ωB97M-V/C-PCM//B3LYP-D4 gives the aqueous cleavage of the Si-H bond of SiH(CH3)2-H (a cluster model of hydrogen-rich SiC or SiCO) by F⁻ (3 further explicit waters, etchant at 1 mol/L, associative path) (remark: this method missed its lab check; in ωB97M-V/SMD it lies below a neighboring minimum, so is no barrier from that side) a Gibbs free energy change ΔG on going from the separated reactants to the second TS (Si–H scission) at 25 °C of 97.2 kJ mol⁻¹.

LC-ωPBE-D3(BJ)/SMD//B3LYP-D4 predicts that HF-induced splitting of Sn(OH)3-OSn(OH)3 (SnO2 model cluster) at its Sn–O bond under aqueous conditions (6 further explicit waters, etchant at 1 mol/L, a path on which the metal first binds the new group) (remark: this method missed its lab check; in ωB97M-V/SMD it lies below a neighboring minimum, so is no barrier from that side; includes the metal's uptake of water; the metal may hold too few waters; forms with a further bridge, which can be much lower, were left out) has a ΔG(TS2, 2 H transfers) vs. separated reactants at 25 °C of -85.8 kJ mol⁻¹.

ωB97M-V/SMD//B3LYP-D4 gives the aqueous oxidation of the Si-C bond of Si(OH)F2-CH3 (a cluster model of a low-k organosilicate) by peracetic acid (3 further explicit waters, etchant at 1 mol/L, multistep oxidation) (remark: this method missed its lab check; probably too high, as this functional overestimates saddles with a long O-O bond) a Gibbs energy of the second transition state relative to the separated reactants (C-O forms, Si-C breaks and O-O breaks, 25 °C) of 134.3 kJ/mol.

ωB97M-V/SMD//B3LYP-D4 gives the aqueous cleavage of the Si-N bond of Si(NHSiH3)(NH2)2-NH2 (a cluster model of silicon nitride) by HF with HCl (3 further explicit waters, etchant at 1 mol/L, its parts already together, associative path) (remark: this method missed its lab check; in ωB97M-V/SMD it lies below a neighboring minimum, so is no barrier from that side) a ΔG(TS2, 2 H transfers) vs. separated reactants at 25 °C of -55.5 kJ mol⁻¹.

PBE0-D3(BJ)/SMD//B3LYP-D4 gives HF-induced splitting of Si(OH)3-OSi(OH)3 (SiO2 model cluster) at its Si–O bond under aqueous conditions (2 further explicit waters, etchant at 1 mol/L, associative path) (remark: this method missed its lab check; in ωB97M-V/SMD it lies below a neighboring minimum, so is no barrier from that side) a ΔG of TS2 vs. separated reactants (H transfer, 25 °C) of 38.9 kJ mol⁻¹.

ωB97M-V/SMD//B3LYP-D4 predicts that the H3O⁺-assisted cleavage of the Si-Si bond in the silicon model cluster SiH(SiH3)(OH)-SiH3 by HF in water (3 further explicit waters, etchant at 1 mol/L, its parts already together, associative path) (remark: this method missed its lab check; in ωB97M-V/SMD it lies below a neighboring minimum, so is no barrier from that side) has a ΔG of TS2 vs. separated reactants (H transfer, 25 °C) of 57.7 kJ mol⁻¹.

r²SCAN-D4/SMD//B3LYP-D4 gives HF-induced splitting of SiF3-N(CH3)2 (SiCN model cluster) at its Si–N bond under aqueous conditions (3 further explicit waters, etchant at 1 mol/L, associative path) (remark: this method missed its lab check; in ωB97M-V/SMD it lies below a neighboring minimum, so is no barrier from that side) a ΔG(TS2, 2 H transfers) vs. separated reactants at 25 °C of -2.5 kJ mol⁻¹.

PBE0-D3(BJ)/SMD//B3LYP-D4 gives Si–N bond cleavage in the silicon nitride cluster model Si(NH2)2(OH)-NHSiH3 by HF with acetic acid in aqueous solution (3 further explicit waters, etchant at 1 mol/L, its parts already together, associative path) (remark: this method missed its lab check; in ωB97M-V/SMD it lies below a neighboring minimum, so is no barrier from that side) a ΔG of TS2 vs. separated reactants (H transfer, 25 °C) of -59.4 kJ mol⁻¹ and a ΔG‡ of TS4 (H transfer) measured from the separated reactants at 25 °C of -65.7 kJ mol⁻¹.

ωB97M-V/SMD//B3LYP-D4 predicts that neutral Si–O bond hydrolysis in Si(OH)2F–OSi(OH)3 (SiO2 cluster model) in water (6 further explicit waters, in pure water, associative path) (remark: this method missed its lab check; in ωB97M-V/SMD it lies below a neighboring minimum, so is no barrier from that side) has a ΔG of TS2 vs. separated reactants (H transfer, 25 °C) of 33.3 kJ mol⁻¹ and a fourth transition-state free energy with respect to infinitely separated reactants (silicon–oxygen bond cleavage, 25 °C) of 35.0 kJ mol⁻¹.

r²SCAN-D4/SMD//B3LYP-D4 gives aqueous Si-Ge scission with OH⁻ as the etching species (Si(GeH3)(OH)2-GeH3 cluster for SiGe) (no further explicit waters, etchant at 1 mol/L, associative path) (remark: this method missed its lab check; in ωB97M-V/SMD it lies below a neighboring minimum, so is no barrier from that side; with so few waters the separated reactants lie too high, so the etchant seems too reactive) a Gibbs free energy change ΔG on going from the separated reactants to the second TS (Si–Ge scission) at 25 °C of -62.9 kJ mol⁻¹.

ωB97M-V/SMD//B3LYP-D4 gives the reaction in which H3PO4 cleaves the Mo–N bond of MoO2(OH)-NHMoO2OH, a model fragment of an oxidised molybdenum nitride surface, in an aqueous medium (3 further explicit waters, etchant at 1 mol/L, a path on which the metal first binds the new group) (remark: this method missed its lab check; in ωB97M-V/SMD it lies below a neighboring minimum, so is no barrier from that side; includes the metal's uptake of water; the metal may hold too few waters; forms with a further bridge, which can be much lower, were left out) a ΔG of TS2 vs. separated reactants (H transfer, 25 °C) of -14.5 kJ mol⁻¹.

ωB97M-V/SMD//B3LYP-D4 gives the Si-C bond of SiF3-CH2Cl cleaved by water in aqueous solution (a cluster model of an as-made or plasma-treated low-k film) (3 further explicit waters, in pure water, associative path) (remark: this method missed its lab check; in ωB97M-V/SMD it lies below a neighboring minimum, so is no barrier from that side) a ΔG of TS2 vs. separated reactants (H transfer, 25 °C) of 13.1 kJ mol⁻¹.